r2SCAN run on low-density a-InGaZnO4 model with ρ = 5.53 g·cm⁻³, Ga atom (bonded to 4 O; 3.00 Å from the defect) at interstitial H (charge -1; as a hydroxyl; nearest metals Zn at 2.5 Å, Ga at 2.6 Å, In at 2.7 Å, Zn at 2.8 Å and Ga at 3.0 Å) (remark: not checked against measurements; a learned potential made the glass; the structure isn't a minimum in HSE06; metals trap two of the electrons, and in HSE06 such forms are almost never as stable as charge +1; includes a lasting rearrangement of the glass; without the cell's charged background, about 0.2 eV higher per unit of positive charge; with the core hole its sign may differ) finished: initial-state Ga 1s binding energy relative to the average for gallium in the defect-free film = 0.16 eV, initial-state contribution to the Ga 1s binding energy shift, referenced to the same atom with no defect present = 0.20 eV